First-principles data

HSE06+D3 run on ZnN2O2F4 (C2/m) finished: calculated least direct gap = 3.27 eV, density = 3.08 g/cm³, energy above competing phases = 42 meV/atom
HSE06 hybrid DFT run on α-strontium metatantalate finished: calculated least direct gap = 4.86 eV [measured: band gap 4.4 eV (orthorhombic)]
B3LYP run on MgGe3Se4 (R3) finished: calculated least direct gap = 2.29 eV, calculated band gap with spin-orbit coupling = 2.20 eV, density = 4.23 g/cm³, energy above competing phases = 101 meV/atom
HSE06 hybrid DFT run on Ag3TaS4 (Pnma) finished: calculated least direct gap = 1.86 eV
HSE06 hybrid DFT run on Sn2Ge (Pnna) finished: calculated least direct gap = 1.34 eV
HSE06 hybrid DFT run on Ni5Al6O14 (C2/m) finished: calculated least direct gap = 4.95 eV
HSE06 hybrid DFT run on CdPt3O7 (R-3) finished: calculated least direct gap = 3.11 eV
HSE06 hybrid DFT run on Ag5(PO4)Se (P4/nmm) finished: calculated least direct gap = 1.72 eV
HSE06 hybrid DFT run on K2SeS4 (P41212) finished: calculated least direct gap = 2.36 eV
r2SCANh run on aluminium perrhenate (Ia-3) finished: calculated least direct gap = 5.55 eV, density = 4.35 g/cm³, energy above competing phases = 35 meV/atom
HSE06 hybrid DFT run on GaSi2AsTe6 (R3) finished: calculated least direct gap = 1.08 eV
HSE06 hybrid DFT run on Li3Ti8Co3Ni6Sn8 (R3m) finished: calculated least direct gap = 0.81 eV
r2SCAN+rVV10 run on aluminium sulphide (Cmc21) finished: calculated least direct gap = 3.89 eV [measured: Al2S3 (α, P61): band gap 4.1 eV (300 K)]
HSE06 hybrid DFT run on RbB2PO6 (I41/acd) finished: calculated least direct gap = 7.57 eV, calculated band gap with spin-orbit coupling = 7.57 eV
HSE06 hybrid DFT run on Hg8Mo3O13 (P-1) finished: calculated least direct gap = 2.30 eV, calculated band gap with spin-orbit coupling = 2.13 eV
HSE06 hybrid DFT run on InNbO3 (R-3) finished: calculated least direct gap = 1.67 eV
HSE06 hybrid DFT run on Sr6Sn2NF (Fm-3m) finished: calculated least direct gap = 0.32 eV
r2SCAN+U run on NaYVWO6 (P21) finished: calculated least direct gap = 1.23 eV, calculated band gap with spin-orbit coupling = 1.03 eV
HSE06 hybrid DFT run on Mo4SiO8 (F-43m) finished: calculated least direct gap = 2.06 eV
r2SCAN0 run on W2Si3O12 (R-3c) finished: calculated least direct gap = 5.69 eV, density = 4.46 g/cm³, energy above competing phases = 62 meV/atom
HSE06 hybrid DFT run on Hf7Sn3O20 (P2/c) finished: calculated least direct gap = 5.77 eV, density = 8.77 g/cm³, energy above competing phases = 25 meV/atom
HSE06 hybrid DFT run on ErCl3 (C2/m) (remark: 4f levels left out) finished: calculated least direct gap = 6.27 eV
HSE06 hybrid DFT run on Li3SmAt6 (C2/m) (remark: 4f levels left out) finished: calculated least direct gap = 3.48 eV
HSE06 hybrid DFT run on Rb3KGa4O8 (P21/c) finished: calculated least direct gap = 4.97 eV
B3LYP run on CaAu2O4 (I41/a) finished: calculated least direct gap = 3.57 eV, calculated band gap with spin-orbit coupling = 3.41 eV, density = 8.72 g/cm³, energy above competing phases = -166 meV/atom
HSEsol run on AgSi2As3 (Cmc21) finished: calculated least direct gap = 1.61 eV, calculated band gap with spin-orbit coupling = 1.25 eV, density = 4.96 g/cm³, energy above competing phases = 51 meV/atom
HSE06 hybrid DFT run on ordered CdTe0.5S0.5 (R3m) finished: calculated least direct gap = 0.88 eV
HSE06 hybrid DFT run on Y3ScO6 (R-3) finished: calculated least direct gap = 6.22 eV
HSE06 hybrid DFT run on CaTa2N4 (C2/m) finished: calculated least direct gap = 2.30 eV
HSE06 hybrid DFT run on BaTa2Si4O14 (Cmm2) finished: calculated least direct gap = 5.65 eV
HSE06 hybrid DFT run on MoBe2C2 (P63/mmc) finished: calculated least direct gap = 0.17 eV
HSE06 hybrid DFT run on CaSi10C10 (P3m1), spin-unpolarized finished: calculated least direct gap = 2.65 eV, density = 3.22 g/cm³